Computed values

At the HSE06 hybrid DFT level, a neutral Mg vacancy in Mg2AuIn (P4/mmm) (32-atom cell) shows an electronic density of states near the Fermi level (within about 0.4 eV) of 0.299 states/eV per atom.

According to PET-OMat-S (machine-learned potential), Cu2HgSiS3Se (Cm) has a lowest zone-center optical phonon frequency (negative if imaginary) of 37.82 cm-1.

At the GGA-PBEsol level, a (110) slab of Cs3BP2 (C2/c) (6.6 Å thick film) shows a calculated band gap of 1.15 eV.

At the RPA@r2SCAN level, MgAl2HfO6 (R3) shows a formation enthalpy of -3.38 eV per atom.

At the r2SCAN meta-GGA level, V_{O}× in IrCoPbO6 (P312) (27-atom simulation cell) shows a mean outward NN displacement Δr around the defect of 0.102 Å and a maximum change in position of a host atom of 0.335 Å.

According to HSE06 hybrid DFT, a (11-20) slab of MgCuAs (ca. 8 Å thick, in the ordered crystal's own setting, outermost Mg sites occupied by Zn) has a calculated band gap of 0.50 eV.

At the GGA-PBEsol level, NbIr (P4/mmm) shows an electronic density of states near the Fermi level (within about 0.4 eV) of 0.819 states/eV per atom.

At the HSE06 hybrid DFT level, Bi_{Pd} (11-fold site) in Pd2Ge (P31m) (1/18 substitution) shows an electronic density of states near the Fermi level (within about 0.4 eV) of 0.186 states/eV per atom.

According to OFR2, PtCuAl (F-43m) (remark: doubtful: it includes the strain energy of another functional's geometry) has a formation enthalpy of -0.44 eV per atom.

At the r2SCAN+SOC level, a (100) slab of FeCuAl (P4/nmm) (4.4 Å thick film) shows a workfunction of 4.10 eV.

According to PET-OMAD-S (machine-learned potential), Zn2Cd2SSe2Te (Amm2) has a volume of 25.7 Å3/atom.

According to r2SCAN meta-GGA, Ni substituting for Si (site 2 of 2) in FeSi2 (Cmce) (1 in 16) (remark: doubtful: the moment doesn't fit the electron count, so bands are partly filled on this k-mesh) has a M_tot per cell of 2.109 Bohr magnetons and a highest spin moment of any atom of 1.289 Bohr magnetons.

At the HSE06 hybrid DFT level, a neutral Ga-on-Al antisite (site 2 of 3) in Ga3Al4BN8 (Cm) (32-atom cell, from the pure elements) shows an E_form of 2.01 eV.

According to HSE06 hybrid DFT, a neutral O interstitial in Ac2PH2Br (P-3m1) (24-atom cell, from the pure elements) (remark: doubtful: it includes the strain energy of another functional's geometry) has an E_form of -3.60 eV.

At the r2SCAN meta-GGA level, Sn4PtS8Se2 (Cm) shows a calculated width of the largest electronic gap close to EF of 1.466 eV and a calculated ε(lowest unoccupied) − ε(highest occupied) of 1.466 eV.

According to r2SCAN meta-GGA, Cd5STe2Se2 (Cm) has a volumetric mass density of 6.773 g/cm3, a nearest-neighbor distance averaged over all atoms of 2.783 Å, a lattice parameter a of 13.74 Å, a b lattice parameter of 4.088 Å, a unit-cell edge length c of 10.11 Å and a lattice parameter β (conventional cell) of 119.6 deg.